Formula; Theory; Electron mass m* in the basal (ab) plane [m_e]; Effective mass of electrons along the crystallographic c axis [m_e]
Ruddlesden–Popper Cd2Cs3Cl7; r2SCAN+rVV10; 0.36; 1.7